DFT results

HSE06 gives Si replacing Se in ordered GeSe0.75S0.25 in P-1, #2 (alloy with ordered site occupancy, 2i crystallographic site with 3 adjacent germanium atoms, 2.57 Å away on average) a distance between Si and its nearest neighbor Ge in the +4 charge state of 2.44 angstrom, a Si displacement from the ideal lattice site, charge state +4 of 2.05 angstrom, a distance between Si and its nearest neighbor Se in the +2 charge state of 2.42 angstrom, a Si displacement from the ideal lattice site, charge state +2 of 0.98 angstrom, a distance between Si and its nearest neighbor Ge in the 0 charge state of 2.46 angstrom and a Si displacement from the ideal lattice site, charge state 0 of 0.19 angstrom.